DFT results

PBEsol on rescaled r²SCAN geometries predicts that cleavage along the (0001) plane of CSi (P63mc, hexagonal) (wurtzite structure, cut between atomic planes 1.90 Å apart, with Si outermost on one side and C on the other) (remark: not checked against measurements; may depend on the slab's thickness) has a relaxed work of separation (both faces together, in the 1×1 cell) of 7.49 J/m² and a rigid work of separation (both faces together, unrelaxed) of 7.98 J/m².
HSE06-D3(BJ)//r²SCAN+rVV10 gives the ligand transfer F* + SiCl2(CH3)2 → Cl* + SiFCl(CH3)2, which hands Cl to a top Al atom (originally bonded to 2 O and 2 F) on fluorinated α-phase Al2O3(0001) with 10.2 F per square nanometre (1.37 nm² cell) (remark: not checked against measurements; the starting site has a lower form) an energy of the most strongly bound state found (relative to the separated reactants) of -1.23 eV and a reaction energy (from the most strongly bound state found to the separated products) of 0.94 eV.
RPBE//rev-vdW-DF2 predicts that HCOOH* → HCO* + OH* on Rh(111) precovered with 9.9 F atoms/nm² (1.01 nm² cell) (remark: the layer rearranges into a higher form than its reference, and a lower one may exist) has an activation barrier from the adsorbed reactant of 2.38 eV, a reverse activation barrier from the separately adsorbed products of 0.78 eV and an energy of the transition state relative to the gas-phase reactant of 1.81 eV.
harmonic transition-state theory on RPBE//rev-vdW-DF2 gives the loss of one O atom from adsorbed MoO2I2 to the Mo(110) surface, leaving MoOI2* and O*, at a zinc precoverage of 14.3 atoms per nm² (1.12 nm² cell) (remark: DFT didn't follow the whole path; may be too fast, as any rise to the separated fragments isn't counted) a log10 of the reaction probability per collision from the gas (300 °C) of -15.4.
ωB97M-V//ωB97X-D3(BJ) gives the gas-phase dissociative ionization e⁻ + Zr(OMe)4(SMe2) → Zr(OMe)4⁺ + Me2S + 2 e⁻ (remark: not checked against measurements) a thermochemical threshold energy at 0 K of 9.38 eV.
r²SCAN+rVV10 on rescaled rev-vdW-DF2 geometries gives Co in place of one Cu atom 2.1 Å below the Cu(111) surface (remark: the same calculation in rev-vdW-DF2 missed its lab check on pure metals; its moment differs between functionals, so its structure may too; a lower magnetic state may have been missed; reference state: its moment differs between functionals, so its structure may too) a segregation energy (from the like site 4.1 Å deep, negative if this site is favored) of 0.03 eV.
RPBE//r²SCAN+rVV10 gives the etch step (*Ge)SiH3 + H(g) → *Ge• + SiH4(g) (H• breaking the last Si-Ge back bond, from the Si side) on Ge(111) with every top Ge atom bearing a single H (1.25 nm² cell) (remark: r2SCAN+rVV10 missed its lab check on barriers; no saddle was found; semilocal DFT tends to lower or remove radicals' barriers) an overall barrier (largest rise from any state to a later one, desorption included) of 0.00 eV.
r²SCAN with half a core hole gives an O atom (neighbours Zn at 1.87 Å (which has 3 O), Zn at 1.99 Å (4 O), Zn at 2.00 Å (4 O), Zn at 2.03 Å (4 O); 2.8 Å from the defect) at an O vacancy (charge +2; the missing O was bonded to 1 In and 3 Zn; nearest metals Zn at 1.6 Å, Zn at 2.2 Å, Zn at 2.2 Å, In at 3.2 Å and In at 3.3 Å) in In-Zn-O in the amorphous phase (In:Zn at. ratio 1:2) (1 eV broadening, energy scale calibrated to ZnO's measured peak) (remark: such values missed their lab check; a learned potential made the glass; includes a lasting rearrangement of the glass) an onset of the O K-edge absorption (where the cross-section reaches 0.25 Mb) of 532.07 eV, a centroid of the O K-edge absorption (over 528 to 548 eV) of 538.84 eV, a peak energy of the O K-edge absorption (1st of 3 peaks) of 535.3 eV, a peak energy of the O K-edge absorption (2nd of 3 peaks) of 536.9 eV and a peak energy of the O K-edge absorption (3rd of 3 peaks) of 547.2 eV.